DFT results

HLE16 gives BaCa₂SeO₆ (R-3, No. 148) (-1% biaxial strain in the (0001) plane) a mean electronic relative permittivity of 3.329, a long-wavelength refractive index (mean over directions) of 1.825 and a birefringence (extraordinary less ordinary index) of 0.003.